Calculated properties

We ran LDA on Sr+Sn co-substituted GaN in the zinc blende structure (cation site fractions: Sr 12.5%, Sn 12.5%) (fully relaxed Ga36Sr6Sn6N48 supercell, one special quasi-random structure) (remark: not checked against measurements) and found that its a-axis length is 4.632 angstrom.
When the reaction CCHCHCHCCHCHC* → CHCHCCHCHC* + CHC* on Pt(111) is calculated with rev-vdW-DF2 (remark: this method missed its lab check), the activation barrier relative to the adsorbed reactant is 1.34 eV.
When an O vacancy next to 2 substitutional N on 2 neighboring O sites, near the interface of amorphous Al2O3 on amorphous InGaZnO4 (0.4 Å from interface 2 on the amorphous Al2O3 side) is calculated with HSE06 (remark: one site in one model; involves a charge at which two N have bonded as N2 or its anion; this method missed its lab check), the one third of the trace of the 14N hyperfine tensor A, atom with the most spin, charge state +5 is 24.9 MHz.
When W substituting for Si at the (211) twin boundary in C11b MoSi2 (one solute atom per 0.85 nm²) is calculated with RPBE (remark: not checked against measurements), the Δ(2γ_int) per solute atom in the Rice-Wang model, solute in the as-cleaved position (negative = embrittling) is 0.83 eV.